Computed values

LaBi3Te6 (space group P21/m), (100) surface
functional: r2SCAN+rVV10
surface energy: 0.38 J/m2

monoclinic AgGe₂As₃ (space group Cc)
functional: r2SCAN+rVV10
elongation of the equilibrium shape: 1.01
flatness of the equilibrium shape: 1.15
share of the equilibrium shape on its main form of face: 30 %
mean surface energy of the equilibrium shape: 0.647 J/m²
formation energy of a 5 nm particle: 0.157 eV per atom
sphericity of the equilibrium shape: 0.94

Ti5Re4Zn (space group P4/mmm)
functional: r²SCAN
energy of formation: -0.42 eV/atom

monoclinic Ra₃In₂(PO₄)₄ (space group P2₁/c)
functional: HSE
volume: 14.8 Å³/atom

monoclinic Ho₂WO₆ (space group P2/c)
functional: r²SCAN
density: 9.20 g/cm³
energy above competing phases: -56 meV/atom

CuGa2AsSe2 (space group Cm)
functional: r²SCAN
energy of formation: -0.51 eV/atom

Fe2Co5Si (space group Pbam)
functional: r²SCAN
density: 8.21 g/cm³
energy above competing phases: 91 meV/atom
cohesive energy: 4.88 eV/atom
states at Fermi level: 0.53 per eV per atom

Ag16In15TaTe24Se8 (space group P1)
functional: r2SCAN+rVV10
remark: the magnetic order is undecided
largest atomic moment: 0.90 μB
magnetisation: 0.01 T
lead of parallel spins over the best other order: 0.0 meV per magnetic atom